First-principles data

Calculations on Ga2TlNaTe4 (#97) with WC yield an average electron effective mass of 0.17 mₑ. With MACE-MPA-0 (machine-learned potential), we obtain for a neutral potassium monovacancy (VK) (site 2 of 2) in ordered K0.8Na0.2Cl (#71) (30-atom supercell, elemental reference states) an energy of formation of 3.36 eV. With HSEsol, we obtain for a neutral indium monovacancy (VIn) (site 2 of 5) in ordered InP0.2As0.8 (#8) (30 atoms/cell) (remark: doubtful) a net μ_spin per cell of 0.002 μB and a maximum site-projected spin moment of 0.003 μB. Calculations on the orthorhombic MoGe2 (001) surface (d_slab = 17.1 Å) with DFT-LDA yield a theoretical Eg of 0.00 eV. Experimentally, bulk MoGe2 (phase not stated) has a band gap of 0 eV (metallic, no gap). Calculations on the ordered Ge0.5SiSn0.5C (11-20) surface (#156) (d_slab = 7.0 Å) with PBE+D3(BJ) yield an EA of 4.34 eV. With DFT (PBE), we obtain for the ordered Ta0.25Nb0.75As0.25P0.75 (010) surface (#8) (d_slab = 6.7 Å) a γ_surf of 2.46 J m⁻². With DFT (PBE), we obtain for the C (10-11) surface (#148) (10.3 Å layer with hydrogen surface passivation) an EA of 0.40 eV. With PBEsol+D3(BJ), we obtain for the (11-20) surface of InGaP2 (P3m1) (4.0 Å film) (remark: doubtful: it includes the strain energy of another functional's geometry) a γ_surf of 0.84 J m⁻². With PBE+D3(BJ), we obtain for a sheet of WMoSe3Te (C2/m) (1 layer) (remark: doubtful) an EA of 3.91 eV. Calculations on a sheet of 3R-NbS2 (#160) (4L) with PBE+D3(BJ) yield a work function φ of 6.13 eV. With r2SCAN meta-GGA, we obtain for the neutral sulfur self-interstitial (S_i) in ZrSiS (#129) (24 atoms/cell) a theoretical ε(lowest unoccupied) − ε(highest occupied) of 0.000 eV. With DFT (PBEsol), we obtain for the (100) surface of CoNi2Si6 (I4/mmm) (3.8 Å film) a γ_surf of 1.66 J m⁻². Calculations on the rock-salt InN (110) surface (d_slab = 11.5 Å) with PBE+D3 yield a work function φ of 4.26 eV. With PBE+D3(BJ), we obtain for an antimony atom occupying a tin lattice site (SbSn) (site 2 of 2) in ordered Hf0.5Ti0.5SnS4 (#1) (1 out of 4) a DOS near EF (about ±0.4 eV) of 0.145 states/eV per atom. Calculations on the ordered Hf0.5Zr0.5O2 (010) surface (#7) (d_slab = 10.5 Å) with r2SCAN meta-GGA yield a γ_surf of 1.47 J m⁻². With PBE+D3, we obtain for a sheet of Sb2Te3 (remark: doubtful) a hole effective mass (harmonic mean over directions) of 1.267 mₑ.